crystal; symmetry; system; functional; remark; result
adsorbed AlH(CH₃)₂I → adsorbed AlH(CH₃)₂ + adsorbed I on η2-CuAl(001) with Al/Cu termination, lattice axes labelled so that b < c < a; -; -; optB88-vdW//rev-vdW-DF2; the same calculation in rev-vdW-DF2 missed its lab check; transition-state energy relative to the adsorbed reactant 0.40 eV
Ga₂S₃ bilayer of the α-In₂Se₃ type, fourfold faces on the outside, going from AbBcA BaCcB to AbBcA CbAaC stacking by sliding; -; stacking sequence read from the bottom up, capital letters denote anions; optB86b-vdW; not checked against measurements; max. interlayer shear stress 337 MPa
antipolar Pbca phase of ZrO₂; -; ε_xx = ε_yy = -1% referred to the polar phase's (011) plane, this phase's own lowest-energy orientation; DFT (r2SCAN); not checked against measurements; energy above the polar Pca2_1 film -13.1 meV per formula unit
amorphous SiO₂ with 4.1 F/nm²; -; etch step (*O)2SiF2 + Cl2(g) → (*O)SiClF2 + *OCl (Cl2 breaking the Si-O back bond), initial first coordination shell of one Si: F at 1.56, 1.58 Å and O at 1.60, 1.61 Å, in-plane cell area 1.45 nm²; transition-state theory on ωB97M-V//r2SCAN+rVV10; "r2SCAN+rVV10 missed its lab check on barriers; a lower path may exist; one patch of a glass that a learned potential made; one site of one small amorphous model; the surface is metastable, as it has a lower form"; "log10 of the rate per vacant site in s⁻¹ for barrier crossing from the gas phase, 1 Torr and 25 °C -51.7; log10 of the rate per vacant site in s⁻¹ for barrier crossing from the gas phase, 1 Torr and 250 °C -28.4; log10 of the rate per vacant site in s⁻¹ for barrier crossing from the gas phase, 1 Torr and 600 °C -15.9; common logarithm of the elementary-step rate constant in s⁻¹ at 25 °C, referenced to the adsorbed state -47.6; common logarithm of the elementary-step rate constant in s⁻¹ at 250 °C, referenced to the adsorbed state -21.9; common logarithm of the elementary-step rate constant in s⁻¹ at 600 °C, referenced to the adsorbed state -8.3"
clean (101̄0) facet of AlN; -; ordered monolayer of the phosphonic acid C12H11O3P (R-PO(OH)2 → RPO3H* + H*, R = biphenyl-4-yl, H* on a surface anion), Γ = 2.59 molecules nm⁻², 2/cell; rev-vdW-DF2; "this kind of calculation missed its lab check; such tilts were far too large; protons moved, so the layer isn't quite the equation's product"; avg. tail tilt vs. surface normal 56 degrees
surface reaction cyclo[CCHCH(O)CH₂CH₂CH](ads) → cyclo[CCCH₂CH₂CH(O)CH](ads) + H(ads) on W(110); -; -; non-spin-polarized r2SCAN+rVV10//rev-vdW-DF2 in VASP; "the same calculation in rev-vdW-DF2 missed its lab check; these minima needn't be the lowest"; "forward E_b with the local minimum just ahead of the TS on the path as initial state 0.288 eV; reverse barrier from the local minimum just after the transition state 1.292 eV"
a-HfO₂ on monolayer WS₂; -; "Hf atom (bonded to 6 O at 2.05 to 2.23 Å; 2.4 Å from the defect's centre; 5.6 Å into the amorphous HfO2 from the interface) at an O vacancy (charge +2; 6.2 Å into the amorphous HfO2 from the interface) in a stack"; PBEsol ΔSCF on HSE06+D3(BJ) geometries; "atoms' shifts narrowly missed their lab check; one small model of the interface; includes a wider rearrangement of the stack; the frozen core made Hf's shifts 21% too large in test molecules"; "Hf 4f CLS vs. the same atom with the defect absent 0.69 eV; Hf 4f chemical shift due to initial-state effects, relative to the same atom in the defect-free system 0.73 eV; contribution of final-state screening to the hafnium 4f XPS shift compared with the same atom without the defect -0.04 eV"
SiH(OH)₂-SiH₃ + HF + H₃O⁺ (aqueous Si–Si cleavage, Si cluster model); -; 3 more waters included explicitly, 1 mol dm⁻³ etchant with its components already associated, proceeds associatively; LC-ωPBE-D3(BJ)/SMD//B3LYP-D4; this method missed its lab check; "ΔG of the reactant complex vs. separated reactants (25 °C) 16.8 kJ/mol; ΔG‡(TS1) relative to separated reactants (Si–F formation + 2 H transfers, 25 °C) 69.5 kJ/mol; ΔG of the first intermediate (adduct) vs. separated reactants at 25 °C 56.9 kJ/mol; ΔG(TS2, Si–Si cleavage) vs. separated reactants at 25 °C 120.5 kJ/mol; G(INT2) − G(separated reactants) at 25 °C (bond broken, new group on the center) 98.2 kJ/mol; G(product complex) − G(separated reactants) at 25 °C -97.5 kJ/mol"
bare amorphous Al₂O₃; -; one impact of a neutral 50 eV Ar atom, incidence ⊥ surface, O 0.79 Å off the incident axis at depth 0.6 Å, Al 0.88 Å off it at depth 1.2 Å, slab T = 0 K, depth from the top host atom (+ below, − above); r2SCAN molecular dynamics; "one trajectory, not a mean; a learned potential made the glass"; "E_kin of the slab at 0.8 fs 0.00 eV; E_kin of the slab at 5 fs 0.00 eV; E_kin of the slab at 9.2 fs 0.03 eV; E_kin of the slab at 13.4 fs 1.13 eV; E_kin of the slab at 19 fs 11.71 eV; E_kin of the slab at 20 fs 14.50 eV"
the aqueous cleavage of the Ge-O bond of Ge(OH)3-OGe(OH)3 (a cluster model of GeO2) by HF; -; 1 further explicit water, etchant at 1 mol/L, an alternative to the lowest path found, associative path; r2SCAN-D4/SMD//B3LYP-D4; this method missed its lab check; Gibbs energy of activation at 25 °C taken as the largest increase from the reactants or any preceding minimum 30.2 kJ/mol
ZnO; -; S dopant on an O site complexed with a N dopant on an O site, charge +2, C1 symmetry, local vibrational mode: the 2nd highest of 4, shared by the defect's S and N, in a phonon gap; PBEsol at r2SCAN's lattice; its lab check passed, but had no case like this; harmonic frequency 371 cm-1
ZnInGaO₄; R3m; Fe dopant on an In site, modeled as ordered, net defect charge +1 e, N↑ − N↓ = 4; DFT (r2SCAN); -; Fe off-site displacement Δr 0.04 Å
Σ3 (111)[11̄0] symmetric tilt grain boundary of CsCl-structured RuAl with substitutional Ta on Al sites; -; number of solute atoms per unit GB area = 1.62 nm⁻²; r2SCAN + Landauer transport; "this method missed its lab check on pure metals' clean boundaries; the solute hardly binds there; the solute's site lies off the boundary plane; may not be converged"; "Δγ_GB (specific resistance change from the clean GB) -0.11 fΩ m²; specific resistance (resistance × area) 1.40 fΩ m²; average electron reflection coefficient 66.0 %; area-normalized Landauer conductance 0.4719 ×10¹⁵ S/m²"
TaN; P6̄m2; vacancy-mediated migration of Au, substitutional on the N site, paired with V_N; DFT (r2SCAN); "not checked against measurements; may not be converged with the cell's size; the host rearranges differently round the pair and the lone vacancy"; E_b(solute–vacancy), with E_b > 0 for attraction 1.20 eV
subsurface interstitial O under the stepped Rh(211) surface; -; the most weakly bound atom of an adsorbed layer of 9.9 O atoms/nm² (7 per cell), with the others left on the surface, most stable site up to 2.15 Å deep; r2SCAN+rVV10 on rescaled rev-vdW-DF2 geometries; "the same calculation in rev-vdW-DF2 missed its lab check on pure metals; the slab may have a lower magnetic state; metastable, as a structure with another adatom moved lies lower"; energy relative to the O adatom 1.18 eV
In2O3 (Ia-3) with Se on 3.12% of the In sites (9.5×10²⁰ cm⁻³); -; periodic array of neutral dopants, site beside 6 O, at the undoped r2SCAN lattice, site symmetry 1, no spin-orbit coupling; LAK on r2SCAN geometries; "the same calculation in HSE06 missed its lab check; another form is close in energy, and other methods may prefer it"; "Burstein–Moss shift ΔE_BM (undoped host, rigid bands, same electron concentration) 1.184 eV; optical mass m_opt of the unperturbed host bands filled to the same electron concentration 0.392 mₑ; unscreened plasmon energy of the undoped host at matched electron density in the rigid-band approximation (RBA) 1.83 eV"
AlH(CH₃)₂ adsorbed on the CH₃O-precovered Al-terminated Al₃Ta(110) surface (8.6 CH₃O/nm²); -; supercell area of 1.4 nm²; rev-vdW-DF2; "the surface itself rearranges; the layer rearranges into a higher form than its reference, and a lower one may exist; an adsorbed state may be short-lived; the layer has a lower arrangement that the search missed"; "shortest H–Al bond length between adsorbate and surface 1.85 Å; longest Al-C bond length in the adsorbate 1.99 Å; adsorbate Al–H bond length 1.66 Å"
bixbyite Y₂O₃; -; Ge dopant on an Y site complexed with a Ca dopant on an Y site, charge +2, spin 1, on the Y site with 6 O at a mean 2.28 Å and the Y site with 6 O at a mean 2.28 Å, about C1 symmetry, nucleus: O with 3 Y at 2.25 to 2.35 Å, 4.65 Å from the atom with the most spin; r2SCAN on HSE06 geometries; -; "¹⁷O quadrupole coupling constant -13.2 MHz; net unpaired spin inside the atomic Voronoi polyhedron 0.743 electrons"
monoclinic HfO₂; -; interstitial Cu atom complexed with a Zr dopant on a Hf site, charge +1, atom: Zr with 7 O at 2.00 to 2.37 Å and 1 Cu at 2.70 Å, part of the defect; PBEsol ΔSCF on r2SCAN geometries; such values missed their lab check, which had only other elements; ΔE_B(Zr 3d) relative to Zr_Hf (q = 0) 0.14 eV
isolated Al adatom on strained Pt(111) (in-plane ε_xx = ε_yy = −3%); -; -; RPBE; "not checked against measurements; probably depends on the cell's size"; ΔE_hop, easy direction 0.194 eV
cubic Sc2O3; Ia-3; Si on O's site; hybrid DFT (HSE06); "an unsure finite-size correction; the host's gap may be too narrow"; "transition level (+4/+6) above E_v 2.65 eV; transition level (+4/+6) below E_c 3.06 eV"
hexagonal BN; -; C dopant on a N site complexed with a B-on-N antisite defect, at the measured lattice, charge +3, atom: C with 4 B at 1.54 to 1.59 Å, part of the defect; r2SCAN ΔSCF; such values missed their lab check; "ΔE_B(C 1s) relative to C_N (q = -1) 6.15 eV; initial-state C 1s binding-energy shift with respect to the C_N defect with charge -1 6.09 eV; C 1s XPS shift due to final-state effects (referenced to carbon substituting for nitrogen in the -1 charge state) 0.06 eV"
beta-Ga₂O₃; -; Ti dopant on a Ga site complexed with a Li dopant on a Ga site, charge +2, spin 3/2, on the Ga site with 4 O at a mean 1.84 Å and the Ga site with 6 O at a mean 2.00 Å, about Cs symmetry, nucleus: Ga with 6 O at 1.93 to 2.05 Å, 2.03 Å from the atom with the most spin, mean of 2 alike; r2SCAN on HSE06 geometries; the ground state is unsure; "e²qQ/h for ⁶⁹Ga 11.9 MHz; net unpaired spin inside the atomic Voronoi polyhedron -0.008 electrons"
SiO₂/4H-SiC(11̄00); -; "Si atom (bonded to 3 O at 1.62 to 1.67 Å and 1 Si at 2.48 Å; 1.4 Å from the defect's centre; 4.4 Å into the amorphous SiO2 from the interface) at an O vacancy (charge 0; 5.4 Å into the amorphous SiO2 from the interface) in a stack"; PBEsol ΔSCF on HSE06 geometries; "atoms' shifts narrowly missed their lab check; one small model of the interface; the frozen core made Si's shifts 12% too large in test molecules"; "Si 2p CLS vs. the same atom with the defect absent -0.60 eV; Si 2p chemical shift due to initial-state effects, relative to the same atom in the defect-free system -0.07 eV; contribution of final-state screening to the silicon 2p XPS shift compared with the same atom without the defect -0.53 eV"